scandium and tantalum co-doped HfO2, monoclinic P21/c polymorph, 12.5% and 12.5% of cation sites respectively, stress-free, one quasi-random Hf24Sc4Ta4O64 cell; DFT (LDA) (remark: not checked against measurements); ΔE vs. Pca2_1: -50.7 meV per formula unit
interstitial H in amorphous In-Ga-Zn oxide (In:Ga:Zn = 3:1:2), 168-atom sample no. 6; r2SCAN + transition-state theory (remark: a learned potential made the glass; the activation energy is too high, to judge by measurements; the highest saddle's energy is only estimated; corrected for the glass's own relaxation); activation energy for defect diffusion (charge +1, 100–400 °C): 1.15 eV; log10 of the diffusion pre-exponential factor D0 in cm²/s, charge state +1, 100 to 400 °C: -1.8
isolated neutral Ca–Cr atom pair, lowest electronic state found, head-on collision, by centre-of-mass energy; scalar-relativistic ωB97M-V (remark: not checked against measurements); r_min at 1 eV: 2.222 Å; r_min at 3 eV: 1.878 Å; r_min at 10 eV: 1.467 Å; r_min at 30 eV: 1.200 Å; r_min at 100 eV: 0.922 Å; r_min at 300 eV: 0.698 Å
gas-phase dissociative electron attachment e⁻ + SiCpH3 → SiCpH2⁻ (rearranged) + H; ωB97M-V//ωB97X-D3(BJ) (remark: not checked against measurements); minimum energy thermochemically required for the reaction at 0 K: 2.25 eV
amorphous oxide with a metal composition of In:Ga:Zn = 1:1:4, O atom (bonded to 1 In and 3 Zn; 3.01 Å from the defect) at an O vacancy holding one H (charge +1; as H on metal; the missing O was bonded to 4 Zn; nearest metals Zn at 2.0 Å, Zn at 2.0 Å, Zn at 2.0 Å, Zn at 3.0 Å and Zn at 3.4 Å); HSE06 on r2SCAN geometries (remark: such values missed their lab check; a learned potential made the glass); ¹⁷O quadrupole coupling C_Q (eQV_zz/h): 3.82 MHz
gas-phase CuHF fragmenting into CuF and atomic hydrogen; PBE0-D3(BJ)//ωB97X-D3(BJ) (remark: not checked against measurements); bond dissociation energy (BDE) at 0 K: 1.93 eV
wurtzite-type AlN with magnesium substituted on 25% and tantalum on 12.5% of the cation sites, (0001) film at -1% biaxial strain, one quasi-random Al30Mg12Ta6N48 cell, uniform polarization reversal through the layered hexagonal structure; DFT (LDA) (remark: not checked against measurements); activation barrier for ferroelectric switching: 261.0 meV per formula unit; energy offset of the reversed-polarization state from the starting state, without dopant migration: -0.6 meV per formula unit; ferroelectric polarization Ps along c, half of the total reversal 2P_s: 128.2 μC cm⁻²
amorphous In-Ga mixed oxide with a molar In-to-Ga ratio of 1:1, O atom (bonded to 3 In and 1 Ga at 2.11 to 2.22 Å), defect-free, quenched sample 2; HSE06 on r2SCAN geometries (remark: such values missed their lab check; a learned potential made the glass); ¹⁷O quadrupole coupling C_Q (eQV_zz/h): 3.86 MHz
amorphous HfO2 surface bearing 6.7 OH groups per nm², reaction Ru(tmm)(CO)3 → Ru(tmm)(CO)2* + CO (Ru(tmm)(CO)3 = tricarbonyl(trimethylenemethane)ruthenium) at a full inhibitor layer of butanethiol (bound by BuSH + OH* → C4H9S* + H2O; 3.3 per nm²), 1.19 nm² cell, gas at 10 Pa; transition-state theory on r2SCAN+rVV10 (remark: not checked against measurements; a structure isn't fully relaxed; from a constrained structure, not a true saddle; one patch of a glass that a learned potential made; with estimated vibrations); log10 of the forward prefactor in s⁻¹ at 250 °C, with the adsorbed state as the initial state: 13.2; log10 of the surface reaction rate constant relative to the adsorbed state, k in s⁻¹, T = 250 °C: -23.5
gas-phase dissociative electron attachment e⁻ + Hf(SiMe3)Cl3 → Hf(SiMe3)Cl2 + Cl⁻; ωB97M-V//ωB97X-D3(BJ) (remark: not checked against measurements); minimum energy thermochemically required for the reaction at 0 K: 1.95 eV
atomic F adsorbed on Si-terminated PtSi(011) (axes b < a < c), 1.58 nm² cell; rev-vdW-DF2 (remark: the surface itself rearranges; may be far too high, as forms that rebuild the surface were set aside); work function at a coverage of 6.3 per nm²: 6.26 eV; adsorbate Bader charge, averaged over the adlayer, at 6.3 adsorbates/nm²: -0.84 e; work function at a coverage of 10.1 per nm²: 6.58 eV; adsorbate Bader charge, averaged over the adlayer, at 10.1 adsorbates/nm²: -0.84 e
Zr at the coincidence interface of Cu(111) with Ru(0001), most stable site, one solute atom per 0.72 nm², matched at 13:12 surface cells, rotated by 16.1°, Ru strained by -2.7% and -2.7%; DFT-r2SCAN (remark: an idealized interface, with no sites tried inside the Ru); r_min(Zr–Ru) measured from the solute: 2.40 Å; r_min(Zr–Cu) measured from the solute: 2.65 Å; atoms-in-molecules (AIM) charge of the Zr solute atom: 1.53 e; Voronoi cell volume of the Zr solute: 14.2 Å³
α-cristobalite SiO2(101) with 4.9 ≡Si-OH per nm² (one OH per surface Si bearing it), etch step (*O)2SiF2 + H(g) → (*O)SiHF2 + *O• (H• breaking the Si-O back bond, from the Si side; once the site has reacted with 1 HF), 1.63 nm² cell; transition-state theory on HSE06-D3(BJ)//r2SCAN+rVV10 with a CCSD(T) cluster correction (remark: this method missed its lab check on barriers; semilocal DFT tends to lower or remove radicals' barriers); log10 of the rate of passing over the activation barrier in s⁻¹ per available site, gas reactant at 1 Torr, 25 °C: -45.5; log10 of the rate of passing over the activation barrier in s⁻¹ per available site, gas reactant at 1 Torr, 250 °C: -23.7; log10 of the rate of passing over the activation barrier in s⁻¹ per available site, gas reactant at 1 Torr, 600 °C: -12.2
Ag-doped Σ5 (310)[001] symmetric tilt grain boundary in fcc Cu, substituting for Cu, 4.95 solute atoms per nm²; PBEsol + Landauer transport (remark: the same calculation in r2SCAN missed its lab check on pure metals' clean boundaries); solute contribution to the specific grain boundary resistance: 0.034 fΩ m²; resistance-area product: 0.186 fΩ m²; mean electron reflection probability: 17.6 %; Landauer conductance divided by cross-sectional area: 0.9462 ×10¹⁵ S/m²
cobalt (space group P6_3/mmc, #194), freestanding (0001) thin film (t = 2.97 nm), 15 atomic layers; RPBE on rescaled PBEsol geometries; largest atomic moment, m_max: 1.77 μ_B; lowest site magnetic moment (largest moment taken as positive): 1.66 μ_B; net magnetic moment per 15-atom cell (sum of atomic moments): 25.29 μ_B
amorphous In-Zn mixed oxide with a molar In-to-Zn ratio of 2:1, hydroxyl's H at interstitial H (charge +1); HSE06 on r2SCAN geometries (remark: such values missed their lab check, which had only other elements; a learned potential made the glass; some sites include a lasting rearrangement of the glass); mean magnitude of the ²H quadrupolar coupling constant C_Q over 8 sites: 0.231 MHz; min. absolute ²H QCC (C_Q, 8 sites): 0.166 MHz; unsigned quadrupolar coupling C_Q of the ²H nucleus, greatest value among 8 sites: 0.261 MHz; standard deviation (1σ) of the magnitude of the ²H quadrupolar coupling constant C_Q over 8 sites: 0.032 MHz
bare Cu(111) versus methylated amorphous SiO2 (a model of SiOCH), with 2.8 Si-CH3 and 1.4 OH per nm², initial uptake of RuO4 after the inhibitor 3-hexyne (100 Pa; a layer with a one-molecule gap in each cell wherever it stays), precursor at 10 Pa; transition-state theory on rev-vdW-DF2//r2SCAN+rVV10 (no better than guessing on published processes) (remark: this method missed its lab check on sticking probabilities; first steps on ideal surfaces, not a film's selectivity; one patch of a glass that a learned potential made; the slab may have a lower form; this approach missed its lab check on selectivity; uptake on Cu(111) may be too high; uptake on SiOCH may be too low); log10(R_Cu(111)/R_SiOCH) for uptake at 150 °C: 13.8; log10(R_Cu(111)/R_SiOCH) for uptake at 250 °C: 11.9; log10(R_Cu(111)/R_SiOCH) for uptake at 350 °C: 10.6
gaseous indium tribromide (InBr3), In atom (bonded to 3 Br), isolated molecule; HSE06 ΔSCF on r2SCAN+rVV10 geometries (remark: its lab check passed, but lacked some of these elements; its calibration, in a metal, may not carry over); In 3d5/2 BE (vs. E_vac, one-point calibration to experiment): 452.97 eV
Cl-covered Si(001)-2×1, strained by +1.5% in its plane, reaction SiCl2(g) + Cl* → SiCl3* (insertion in a surface bond) at a surface Si atom, 2.44 nm² cell; r2SCAN+rVV10; d(Si–Si) at the TS (bond formed): 2.78 Å; transition-state interatomic distance of the Si–Cl bond made in the reaction: 2.50 Å; TS bond length of the Si–Cl bond that is cleaved: 2.22 Å; lower-bound estimate of the transition structure's imaginary frequency: 86 1/cm
gaseous In(CH2Ph)Cl2, name: (benzyl)dichloroindium; ωB97X-D3(BJ); ZPVE: 3.308 eV
Ni substituting for W at the Σ9 (114)[1-10] symmetric tilt grain boundary in bcc W, one Ni atom per 0.21 nm² of boundary, pulled along its normal at 0 K with the lateral lattice held, 34-site bicrystal 4.5 Å across at its narrowest with boundaries 13 Å apart; DFT-PBEsol (remark: not checked against measurements; usually a few % past an instability); theoretical strength σth (maximum normal stress in tension): 31.8 GPa
amorphous Ga-Zn mixed oxide with a molar Ga-to-Zn ratio of 1:5, O atom (bonded to 1 Ga and 2 Zn; to 1 Ga and 3 Zn without the defect; 3.91 Å from the defect) at an O vacancy (charge +2; the missing O was bonded to 4 Zn; nearest metals Zn at 2.3 Å, Zn at 2.7 Å, Zn at 2.8 Å, Zn at 3.4 Å and Zn at 3.7 Å); DFT-r2SCAN (remark: such values missed their lab check; a learned potential made the glass); ¹⁷O quadrupole coupling C_Q (eQV_zz/h): -4.09 MHz; EFG asymmetry parameter η: 0.85
F⁻ attack on Si(OH)F2-H in water with cleavage of the Si–H bond, 3 further explicit waters, etchant at 1 mol/L, associative path; r2SCAN-D4/SMD//B3LYP-D4 (remark: this method missed its lab check; no saddle was found, so a constrained structure stands in for it); Gibbs free energy of the first transition state (Si-F bond formation) relative to the separated reactants at 25 °C: 14.8 kJ mol⁻¹
bare Ge(100), with buckled dimers (p(2×2)), etch step CHF3(g) → CHF2 (on 1 Ge) + F (on 1 Ge) (CHF3 breaking its C-F bond), 1.28 nm² cell; HSE06-D3(BJ)//r2SCAN+rVV10 (remark: not checked against measurements); adsorption energy before reaction (negative if bound): -0.22 eV; reaction energy ΔEr from the isolated reactants to the product: -1.13 eV
dinickel silicide (space group Pnma, #62), V_Ni–C complex, the lowest of the inequivalent Ni sites, C next to 3 Ni and 3 Si, including the vacancy's formation, C taken from diamond, removed Ni referred to the pure element; r2SCAN+rVV10 on rescaled r2SCAN geometries (remark: not checked against measurements); E_sol (no ZPE): 3.66 eV
ordered Ge0.25Si0.75 (space group P-4m2, #115), Ge-site Cu, an ordered alloy; G0W0@r2SCAN + r2SCAN relaxation energies (remark: less sure for a partly filled d or f shell; a charge may not be stable; not converged with the cell's size; not checked against measurements); ε(−1/−2) − Ev: 0.95 eV
aqueous half-reaction [MoO4]²⁻ + 2 H2O + H⁺ + e⁻ ⇌ [MoO(OH)5]²⁻; ωB97M-V/SMD//B3LYP-D4 with no outer waters (remark: this method missed its lab check; the method's mean absolute error on like measurements is 0.49 V); standard reduction potential vs. SHE: -0.81 V
amorphous oxide with a metal composition of In:Ga:Zn = 2:1:3, interstitial H (charge 0; as H on metal; nearest metals Zn at 1.7 Å, Zn at 1.8 Å, Zn at 2.1 Å, Zn at 3.5 Å and Ga at 3.5 Å); LAK on r2SCAN geometries (remark: not checked against measurements; a learned potential made the glass; the structure isn't a minimum in HSE06; this form is never the stable one in HSE06); In, Ga and H hyperfine-induced ESR width (SD of the full spectrum about its centre): 8.2 mT; residual In, Ga and H hyperfine-induced ESR width without the dominant nucleus (SD of the full spectrum about its centre): 4.1 mT; participation ratio P of the spin distribution (~160-atom cell, whole cell = 1): 0.093
a free-standing (101) film of 8 cation layers cut from polar orthorhombic (Pca21) Hf0.5Zr0.5O2, polar axis c, Hf and Zr in alternate planes, with 2 × (O replaced by 2 F) on each face per 37 Å² cell; r2SCAN+rVV10 (remark: not checked against measurements; it may have no barrier to the lower form; only metastable); average cation Bader charge in cation layer 1 (counted from the positive polar surface): 2.68 e; average cation Bader charge in cation layer 2 (counted from the positive polar surface): 2.69 e; average cation Bader charge in cation layer 3 (counted from the positive polar surface): 2.68 e; average cation Bader charge in cation layer 4 (counted from the positive polar surface): 2.67 e; average cation Bader charge in cation layer 5 (counted from the positive polar surface): 2.67 e; average cation Bader charge in cation layer 6 (counted from the positive polar surface): 2.67 e
dissociative attachment process e + SnCl2I2 → Cl⁻ + SnClI2 in the gas phase; PBE0-D3(BJ)//ωB97X-D3(BJ) (remark: not checked against measurements); minimum energy thermochemically required for the reaction at 0 K: -0.16 eV
cubic indium sesquioxide, F at an interstitial site, charge 0, spin 1/2, about C1 symmetry, nucleus: O with 3 In at 2.11 to 2.27 Å and 1 F at 2.26 Å, with the most spin; r2SCAN on HSE06 geometries (remark: in a test radical the isotropic part was over 25% off the all-electron value); ¹⁷O Fermi contact term: -99.8 MHz; anisotropic ¹⁷O hyperfine coupling constant b (A∥ = a + 2b): -121 MHz
amorphous HfAl2O5, reaction Al-O + NH3 → Al-NH2 + H-O of one molecule with one Al-O bond, at one 1.8 Å bond picked for a low transition state, with the attacked Al bonded to 4 O, and the leaving O to 3 Al at angles of 120° and 131° to the bond; PBE0-D3(BJ) on r2SCAN+rVV10 geometries (remark: a learned potential made the glass); computed E_LUMO − E_HOMO at Γ for the starting cell without the molecule: 6.58 eV; computed Γ-point band gap of the supercell in the pre-reaction complex: 6.67 eV; computed zone-center band gap of the transition-state supercell: 6.67 eV; computed band gap Eg of the simulation cell (Γ point, product): 6.80 eV